Relaxed structures from a DFT study of Nb on Si's site at the 90° Shockley partial in Si (Fd-3m)

They can include metastable forms and reference structures, such as a clean host or a free molecule. Learned potentials proposed many of the starting structures, and made any amorphous part.

The defect in the dipole's cell (NbSi575, charge +1, net moment 0.3 μB), relaxed in r2SCAN:
576
Lattice="18.8602 -18.9094 0.0129 21.0645 18.9094 -0.0214 0 0 15.3992" pbc="T T T"
Si 19.627 -16.149 0.012
Si 21.819 -15.349 0.016
Si 15.048 -13.013 0.009
Si 21.731 -12.99 0.012
Si 17.274 -12.213 0.013
Si 23.918 -12.161 0.012
Si 10.544 -9.865 0.017
Si 17.255 -9.844 0.011
Si 23.899 -9.818 0.01
Si 19.483 -9.057 0.011
Si 19.524 -6.694 0.013
Si 26.136 -6.696 0.005
Si 8.261 -5.88 0.009
Si 15.073 -5.899 0.006
Si 21.753 -5.902 0.011
Si 28.35 -5.936 0.026
Si 28.404 -3.593 0.05
Si 15.175 -3.532 0.007
Si 21.869 -3.543 0.013
Si 3.678 -2.755 0.015
Si 17.451 -2.76 0.008
Si 24.105 -2.748 0.006
Si 17.752 -0.411 0.018
Si 1.07 0.396 0.018
Si 19.992 0.394 0.004
Si 20.264 2.745 0.012
Si 26.987 2.716 0.002
Si 33.963 2.672 -0.004
Si 7.335 2.79 0.001
Si 13.744 2.889 0.018
Si 22.511 3.544 0.015
Si 29.288 3.461 0.048
Si 36.183 3.525 -0.008
Si 15.955 3.596 0.009
Si 16.018 5.931 0.008
Si 22.619 5.904 0.009
Si 29.341 5.853 0.037
Si 31.595 6.641 0.002
Si 18.228 6.702 0.004
Si 24.86 6.685 0.014
Si 18.251 9.049 0.002
Si 11.642 9.057 -0.012
Si 24.893 9.052 0.005
Si 13.852 9.811 0.021
Si 20.458 9.846 -0.003
Si 27.126 9.837 0.014
Si 13.831 12.142 0.048
Si 20.423 12.204 -0.009
Si 27.103 12.212 -0.001
Si 22.631 12.996 -0.008
Si 22.532 15.356 -0.014
Si 30.591 -2.792 0.064
Si 3.337 -0.397 0.076
Si 7.626 0.427 0.072
Si 13.353 0.607 0.266
Si 31.269 -0.62 0.852
Si 11.137 0.612 1.257
Si 33.446 -0.633 1.749
Si 11.724 -3.425 1.807
Si 10.575 2.863 1.761
Si 16.299 -16.151 1.927
Si 18.506 -15.35 1.936
Si 18.41 -12.991 1.934
Si 25.019 -12.959 1.922
Si 13.887 -12.259 1.935
Si 20.62 -12.201 1.935
Si 13.889 -9.865 1.928
Si 20.594 -9.843 1.933
Si 27.187 -9.819 1.907
Si 16.13 -9.066 1.938
Si 29.408 -9.099 1.925
Si 9.429 -9.036 1.943
Si 22.804 -9.043 1.935
Si 29.408 -6.778 1.934
Si 16.17 -6.688 1.942
Si 22.838 -6.691 1.936
Si 9.437 -6.633 1.93
Si 18.418 -5.91 1.939
Si 25.054 -5.909 1.929
Si 11.69 -5.823 1.869
Si 25.149 -3.556 1.936
Si 4.833 -3.53 1.944
Si 18.528 -3.546 1.945
Si 33.78 -2.932 1.928
Si 20.781 -2.754 1.937
Si 14.063 -2.704 1.911
Si 21.041 -0.399 1.937
Si 27.608 -0.424 1.931
Si 23.301 0.399 1.908
Si 37.661 0.395 1.868
Si 16.971 2.746 1.938
Si 23.61 2.749 1.938
Si 4.067 2.762 1.931
Si 32.715 3.376 1.923
Si 19.196 3.539 1.939
Si 25.895 3.51 1.944
Si 6.222 3.607 1.904
Si 12.711 3.723 1.922
Si 32.711 5.795 1.92
Si 19.3 5.895 1.93
Si 25.979 5.884 1.937
Si 12.734 6.03 1.93
Si 14.951 6.726 1.933
Si 21.522 6.695 1.932
Si 8.34 6.767 1.862
Si 28.261 9.047 1.942
Si 14.957 9.053 1.938
Si 21.558 9.057 1.926
Si 17.156 9.838 1.924
Si 23.781 9.85 1.927
Si 17.121 12.182 1.916
Si 23.757 12.215 1.92
Si 19.31 12.988 1.913
Si 25.98 13.014 1.924
Si 19.206 15.342 1.899
Si 21.392 16.146 1.905
Si 21.047 18.503 1.899
Si 31.591 -5.984 1.989
Si 31.574 -3.642 2.028
Si 27.364 -2.782 1.966
Si 7.058 -2.704 1.954
Si 14.536 -0.376 2.013
Si 4.47 0.415 1.995
Si 16.757 0.393 1.967
Si 30.367 2.644 2.02
Si 28.236 6.653 1.97
Si 6.784 -0.339 2.105
Si 29.806 0.33 2.373
Si 11.237 -0.343 3.466
Si 34.328 0.354 3.712
Si 9.464 3.68 3.695
Si 26.089 -9.071 3.84
Si 12.776 -9.031 3.846
Si 12.795 -6.631 3.825
Si 10.663 -2.649 3.755
Si 36.607 -0.415 3.79
Si 1.077 0.403 3.828
Si 26.525 0.37 3.828
Si 33.984 2.711 3.822
Si 13.685 2.777 3.829
Si 36.206 3.536 3.829
Si 9.446 6.005 3.764
Si 18.242 9.03 3.844
Si 20.448 9.836 3.848
Si 20.416 12.194 3.839
Si 27.145 12.264 3.847
Si 22.622 12.989 3.841
Si 22.518 15.347 3.83
Si 18.118 16.141 3.83
Si 19.631 -16.145 3.861
Si 21.822 -15.345 3.866
Si 15.06 -13.007 3.855
Si 21.725 -12.992 3.86
Si 17.283 -12.213 3.859
Si 23.92 -12.196 3.857
Si 10.546 -9.868 3.862
Si 23.888 -9.852 3.856
Si 17.261 -9.847 3.858
Si 19.487 -9.061 3.859
Si 19.525 -6.7 3.86
Si 26.096 -6.743 3.853
Si 28.311 -6.04 3.853
Si 15.058 -5.872 3.865
Si 21.75 -5.905 3.86
Si 8.324 -5.799 3.864
Si 28.336 -3.732 3.867
Si 34.836 -3.639 3.878
Si 15.135 -3.495 3.873
Si 21.858 -3.549 3.86
Si 8.311 -3.384 3.854
Si 3.654 -2.76 3.857
Si 24.083 -2.758 3.858
Si 17.43 -2.747 3.872
Si 3.316 -0.402 3.86
Si 17.728 -0.398 3.934
Si 24.305 -0.402 3.853
Si 13.436 0.42 3.907
Si 19.996 0.394 3.894
Si 20.271 2.746 3.865
Si 26.983 2.704 3.892
Si 7.288 2.892 3.856
Si 15.905 3.539 3.858
Si 22.517 3.544 3.861
Si 29.351 5.831 3.912
Si 15.997 5.889 3.854
Si 22.626 5.909 3.856
Si 31.604 6.637 3.852
Si 18.21 6.678 3.852
Si 24.869 6.695 3.856
Si 11.642 6.766 3.851
Si 11.639 9.085 3.856
Si 24.908 9.07 3.851
Si 13.856 9.815 3.86
Si 27.146 9.874 3.857
Si 13.842 12.143 3.877
Si 16.032 12.934 3.858
Si 30.47 -2.863 3.988
Si 29.317 3.43 3.971
Si 7.695 0.602 4.122
Si 29.89 -0.628 4.559
Si 9.901 0.604 5.122
Si 27.698 -0.613 5.583
Si 10.44 2.847 5.628
Si 11.715 -3.434 5.741
Si 33.447 -0.437 5.701
Si 37.716 0.401 5.71
Si 8.352 6.744 5.714
Si 21.109 18.512 5.745
Si 16.293 -16.152 5.782
Si 18.501 -15.355 5.789
Si 18.406 -12.996 5.788
Si 25.016 -12.946 5.796
Si 13.938 -12.204 5.781
Si 20.617 -12.209 5.788
Si 20.585 -9.851 5.787
Si 13.915 -9.828 5.77
Si 27.193 -9.832 5.76
Si 22.794 -9.061 5.781
Si 29.401 -9.072 5.79
Si 9.429 -9.042 5.788
Si 16.151 -9.048 5.782
Si 16.185 -6.68 5.781
Si 22.82 -6.714 5.786
Si 29.402 -6.75 5.797
Si 9.436 -6.641 5.785
Si 31.611 -6.017 5.816
Si 18.431 -5.906 5.785
Si 25.031 -5.945 5.78
Si 11.685 -5.831 5.764
Si 31.591 -3.695 5.844
Si 25.095 -3.609 5.787
Si 4.813 -3.54 5.776
Si 18.543 -3.547 5.787
Si 27.303 -2.9 5.776
Si 20.794 -2.752 5.79
Si 33.716 -2.804 5.765
Si 7.026 -2.704 5.769
Si 14.025 -2.699 5.822
Si 21.079 -0.402 5.809
Si 4.298 0.407 5.819
Si 23.318 0.404 5.802
Si 16.956 2.742 5.789
Si 4.066 2.772 5.781
Si 23.602 2.756 5.792
Si 19.188 3.533 5.785
Si 25.873 3.532 5.794
Si 32.859 3.513 5.781
Si 6.227 3.627 5.8
Si 12.655 3.577 5.755
Si 12.7 5.922 5.762
Si 19.296 5.893 5.78
Si 25.971 5.9 5.787
Si 32.782 5.887 5.772
Si 14.917 6.678 5.773
Si 21.52 6.689 5.779
Si 28.225 6.676 5.804
Si 14.944 9.015 5.773
Si 21.555 9.051 5.773
Si 28.256 9.061 5.784
Si 17.151 9.799 5.771
Si 23.778 9.842 5.774
Si 17.134 12.138 5.764
Si 23.749 12.208 5.766
Si 19.314 12.982 5.763
Si 25.968 13.007 5.766
Si 19.228 15.34 5.753
Si 21.412 16.148 5.76
Si 6.513 -0.372 5.882
Si 16.601 0.399 5.86
Si 30.636 2.688 5.873
Si 14.275 -0.338 5.954
Si 31.271 0.382 6.11
Si 9.808 -0.374 7.31
Si 10.411 -2.68 7.596
Si 26.794 0.339 7.601
Si 34.52 0.368 7.605
Si 9.46 3.671 7.588
Si 9.436 5.994 7.642
Si 19.626 -16.149 7.72
Si 21.819 -15.35 7.72
Si 15.065 -12.996 7.713
Si 21.729 -12.991 7.715
Si 17.287 -12.203 7.716
Si 23.917 -12.164 7.713
Si 10.55 -9.858 7.715
Si 17.261 -9.836 7.713
Si 23.897 -9.82 7.71
Si 19.488 -9.052 7.713
Si 12.786 -9.049 7.697
Si 26.106 -9.041 7.686
Si 12.819 -6.664 7.676
Si 19.526 -6.69 7.716
Si 26.132 -6.701 7.703
Si 8.261 -5.878 7.707
Si 15.076 -5.896 7.708
Si 21.755 -5.9 7.714
Si 28.346 -5.941 7.72
Si 28.396 -3.598 7.726
Si 34.832 -3.647 7.656
Si 8.185 -3.506 7.697
Si 15.178 -3.53 7.71
Si 21.868 -3.54 7.72
Si 3.678 -2.753 7.72
Si 17.455 -2.758 7.714
Si 24.104 -2.75 7.714
Si 17.762 -0.409 7.729
Si 24.474 -0.406 7.674
Si 36.726 -0.413 7.656
Si 1.067 0.397 7.74
Si 20.008 0.392 7.723
Si 20.265 2.745 7.714
Si 27.027 2.703 7.681
Si 34.01 2.704 7.709
Si 7.332 2.79 7.701
Si 13.742 2.888 7.717
Si 29.332 3.447 7.73
Si 22.51 3.543 7.716
Si 36.219 3.547 7.702
Si 15.952 3.597 7.708
Si 29.359 5.846 7.712
Si 16.016 5.933 7.705
Si 22.617 5.904 7.709
Si 11.642 6.735 7.682
Si 18.227 6.701 7.705
Si 24.858 6.685 7.71
Si 31.608 6.651 7.696
Si 18.252 9.047 7.703
Si 11.642 9.057 7.688
Si 24.891 9.053 7.703
Si 13.862 9.784 7.699
Si 20.457 9.847 7.698
Si 27.122 9.849 7.703
Si 13.853 12.106 7.706
Si 20.424 12.204 7.693
Si 27.1 12.22 7.694
Si 16.035 12.925 7.673
Si 22.632 12.998 7.694
Si 22.534 15.358 7.691
Si 18.12 16.131 7.672
Si 30.613 -2.881 7.799
Si 3.335 -0.395 7.786
Si 7.621 0.427 7.771
Si 13.35 0.606 7.966
Si 31.189 -0.636 8.239
Si 11.133 0.612 8.955
Si 33.339 -0.627 9.353
Si 11.723 -3.423 9.507
Si 10.574 2.862 9.46
Si 16.3 -16.154 9.646
Si 18.506 -15.35 9.646
Si 18.411 -12.991 9.64
Si 25.018 -12.96 9.624
Si 13.892 -12.252 9.636
Si 20.621 -12.2 9.638
Si 13.893 -9.86 9.63
Si 20.596 -9.841 9.636
Si 27.185 -9.823 9.608
Si 16.133 -9.062 9.64
Si 29.402 -9.1 9.627
Si 9.431 -9.032 9.639
Si 22.807 -9.041 9.637
Si 29.404 -6.779 9.633
Si 16.174 -6.685 9.644
Si 22.845 -6.688 9.638
Si 9.437 -6.63 9.628
Si 18.423 -5.906 9.643
Si 25.062 -5.904 9.63
Si 11.69 -5.821 9.569
Si 25.164 -3.551 9.639
Si 4.832 -3.53 9.647
Si 18.536 -3.541 9.65
Si 33.779 -2.917 9.594
Si 14.063 -2.703 9.611
Si 20.792 -2.749 9.645
Si 21.094 -0.399 9.646
Si 27.666 -0.431 9.646
Si 23.384 0.39 9.621
Si 37.661 0.392 9.634
Si 23.625 2.745 9.629
Si 4.067 2.761 9.634
Si 16.969 2.751 9.639
Si 32.733 3.392 9.626
Si 19.195 3.54 9.639
Si 25.908 3.501 9.623
Si 6.221 3.606 9.606
Si 12.71 3.724 9.622
Si 32.718 5.808 9.618
Si 19.299 5.896 9.632
Si 25.984 5.88 9.624
Si 12.733 6.031 9.63
Si 14.951 6.725 9.631
Si 21.521 6.696 9.632
Si 28.233 6.673 9.631
Si 8.338 6.763 9.563
Si 14.958 9.051 9.635
Si 21.557 9.058 9.626
Si 28.259 9.061 9.623
Si 17.156 9.837 9.624
Si 23.78 9.849 9.626
Si 17.12 12.18 9.619
Si 23.756 12.215 9.622
Si 19.31 12.986 9.617
Si 25.979 13.013 9.624
Si 19.207 15.339 9.608
Si 21.393 16.145 9.614
Si 21.048 18.501 9.635
Si 31.625 -6.102 9.662
Si 31.645 -3.804 9.657
Si 27.386 -2.782 9.657
Si 7.058 -2.705 9.656
Si 14.534 -0.375 9.713
Si 4.472 0.415 9.702
Si 16.754 0.397 9.668
Si 30.391 2.675 9.71
Si 6.785 -0.339 9.807
Si 29.893 0.349 9.855
Si 11.235 -0.343 11.164
Si 9.465 3.679 11.396
Si 26.1 -9.056 11.541
Si 12.776 -9.028 11.546
Si 12.796 -6.629 11.525
Si 10.662 -2.649 11.455
Si 36.488 -0.431 11.504
Si 34.122 0.274 11.456
Si 1.086 0.403 11.546
Si 33.938 2.661 11.537
Si 13.685 2.778 11.529
Si 36.17 3.509 11.537
Si 9.446 6.003 11.465
Si 31.601 6.645 11.548
Si 24.873 6.691 11.548
Si 18.24 9.031 11.547
Si 24.91 9.067 11.546
Si 20.446 9.836 11.55
Si 20.414 12.194 11.543
Si 27.147 12.259 11.545
Si 22.621 12.986 11.543
Si 22.515 15.344 11.537
Si 18.099 16.142 11.53
Si 19.635 -16.146 11.568
Si 21.824 -15.341 11.57
Si 15.042 -13.026 11.559
Si 21.729 -12.988 11.563
Si 17.27 -12.223 11.562
Si 23.925 -12.189 11.558
Si 10.548 -9.862 11.561
Si 17.257 -9.854 11.56
Si 23.897 -9.841 11.558
Si 19.486 -9.062 11.56
Si 19.532 -6.699 11.561
Si 26.117 -6.721 11.555
Si 28.334 -5.998 11.559
Si 15.058 -5.871 11.565
Si 21.76 -5.899 11.562
Si 8.324 -5.8 11.563
Si 28.378 -3.672 11.572
Si 34.812 -3.626 11.567
Si 15.135 -3.494 11.573
Si 21.88 -3.54 11.565
Si 8.312 -3.386 11.554
Si 30.606 -3.019 11.584
Si 3.653 -2.764 11.562
Si 17.43 -2.745 11.572
Si 24.115 -2.744 11.566
Si 3.322 -0.405 11.569
Si 17.734 -0.396 11.628
Si 24.417 -0.395 11.581
Si 13.433 0.421 11.604
Si 20.007 0.393 11.584
Si 26.687 0.369 11.608
Si 20.276 2.746 11.561
Si 26.985 2.725 11.583
Si 7.29 2.891 11.556
Si 15.903 3.546 11.559
Si 22.525 3.542 11.553
Si 29.27 3.52 11.605
Si 15.994 5.897 11.558
Si 22.629 5.907 11.552
Si 29.334 5.89 11.575
Si 18.209 6.681 11.553
Si 11.641 6.765 11.551
Si 11.638 9.084 11.556
Si 13.861 9.796 11.569
Si 27.148 9.869 11.552
Si 13.848 12.115 11.591
Si 16.022 12.942 11.552
Si 7.7 0.602 11.822
Si 30.522 -0.724 11.856
Si 9.904 0.604 12.824
Si 10.443 2.848 13.328
Si 11.714 -3.435 13.44
Si 27.907 -0.516 13.45
Si 33.011 -0.511 13.422
Si 37.664 0.385 13.393
Si 8.352 6.743 13.414
Si 21.078 18.507 13.438
Si 16.277 -16.163 13.48
Si 18.49 -15.36 13.488
Si 18.402 -12.999 13.488
Si 25.017 -12.946 13.496
Si 13.912 -12.223 13.481
Si 20.615 -12.206 13.488
Si 13.904 -9.841 13.469
Si 20.591 -9.846 13.487
Si 27.191 -9.834 13.46
Si 16.142 -9.056 13.481
Si 29.396 -9.074 13.49
Si 9.429 -9.044 13.488
Si 22.803 -9.047 13.481
Si 29.395 -6.753 13.501
Si 16.181 -6.686 13.479
Si 22.842 -6.694 13.486
Si 9.435 -6.643 13.485
Si 31.605 -6.042 13.531
Si 18.428 -5.91 13.483
Si 25.059 -5.91 13.481
Si 11.684 -5.831 13.463
Si 25.162 -3.563 13.486
Si 4.817 -3.547 13.477
Si 18.543 -3.549 13.483
Si 20.795 -2.752 13.485
Si 27.386 -2.811 13.5
Si 33.7 -2.799 13.464
Si 7.028 -2.707 13.469
Si 14.023 -2.698 13.52
Si 21.085 -0.402 13.496
Si 4.311 0.407 13.519
Si 23.327 0.404 13.486
Si 16.957 2.744 13.487
Si 4.071 2.772 13.481
Si 23.602 2.757 13.489
Si 30.49 2.772 13.496
Si 19.191 3.534 13.481
Si 25.869 3.539 13.492
Si 32.79 3.471 13.479
Si 6.23 3.628 13.5
Si 12.657 3.577 13.455
Si 12.701 5.922 13.462
Si 19.298 5.894 13.478
Si 25.968 5.904 13.485
Si 32.75 5.858 13.474
Si 14.916 6.684 13.483
Si 21.524 6.688 13.477
Si 28.222 6.676 13.506
Si 14.939 9.023 13.494
Si 21.557 9.049 13.473
Si 28.256 9.06 13.486
Si 17.147 9.805 13.472
Si 23.781 9.837 13.473
Si 17.123 12.147 13.464
Si 23.751 12.203 13.466
Si 19.306 12.983 13.465
Si 25.972 12.998 13.468
Si 19.208 15.342 13.456
Si 21.397 16.145 13.46
Si 31.604 -3.73 13.561
Si 6.522 -0.374 13.582
Si 14.272 -0.338 13.65
Si 16.596 0.401 13.551
Nb 30.429 0.286 14.046
Si 9.812 -0.375 15.011
Si 34.361 0.319 15.223
Si 10.412 -2.681 15.297
Si 36.625 -0.415 15.314
Si 26.709 0.358 15.33
Si 9.462 3.672 15.288
Si 9.438 5.995 15.341
Si 12.781 -9.055 15.397
Si 26.107 -9.037 15.385
Si 12.816 -6.668 15.375
Si 34.807 -3.645 15.362
Si 8.186 -3.507 15.397
Si 24.417 -0.4 15.389
Si 11.644 6.735 15.381
Si 16.022 12.93 15.376
Si 18.095 16.137 15.372
